Q: What does HSE06 give for Ca4AuSnN2 [Amm2]?
A: The computed band gap is 0.00 eV.

Task: estimate the r²SCAN result for BaSrRu2O6 [I-42m].
Answer: magnetic moment per atom 0.41 μ_B/atom

Task: estimate the r²SCAN result for cadmium at the antimony position (Cd_Sb) in a sheet of ScSbSe3 (1 in 4).
Answer: unit-cell edge length a 3.918 Å, unit-cell edge length b 6.990 Å, vertical height h between the lowest and highest atoms 6.543 Å, ⟨d_NN⟩ (dopant site, 3-fold coordination) 2.590 Å and change in the in-plane area per atom -0.438 %

Q: What does r2SCAN+SOC give for tetragonal RuMo2V3 (110) [P4/mmm, no. 123] (8.5 Å film)?
A: The E_vac − E_F is 4.65 eV.

Q: What does LDA+U give for LiNbO3-type ULiO3?
A: The magnetic moment per atom is 0.20 μ_B/atom.

Q: What does r²SCAN give for neutral silver on the cobalt site (Ag_Co) in tetragonal AgCo4Se8 [I-4m2, no. 119] (26-atom cell)?
A: The mean outward displacement of first-shell atoms from the defect site is 0.214 Å and the largest displacement of a host atom is 0.262 Å.

Task: estimate the r2SCAN+D3(BJ) result for a 2D sheet of monoclinic PtTaSe3Te [Cm, no. 8] (1 layer) (remark: doubtful).
Answer: E_vac − E_F 4.35 eV

Q: What does RS-DDH give for TaNbCl6Br2 [C2]?
A: The computed band gap is 2.77 eV.

Task: estimate the PET-OMat-S (machine-learned potential) result for neutral zinc on the zirconium site (Zn_Zr) in trigonal Zn2Rh3Zr [P-3m1, no. 164] (36-atom cell, from the pure elements).
Answer: formation energy 1.43 eV

Task: estimate the PBEsol result for orthorhombic TiNi (010) [Pnma, no. 62] (4.1 Å film).
Answer: computed band gap 0.00 eV
When bulk TiNi (austenite, Pm-3m) is measured, the band gap is 0 eV (metallic, no gap).

Task: estimate the r²SCAN result for oxygen at the nitrogen position (O_N) (site 4 of 4) in orthorhombic Nb2TaN3 [Imm2, no. 44] (1 in 12).
Answer: density of states within about 0.4 eV of the Fermi energy 0.120 states/eV per atom

Q: What does r2SCAN+D3(BJ)-ATM give for phosphorus at the silicon position (P_Si) (site 3 of 3) in tetragonal Si5GeSn4 [I-4m2, no. 119] (1 in 15)?
A: The ΔE_sub is 0.29 eV.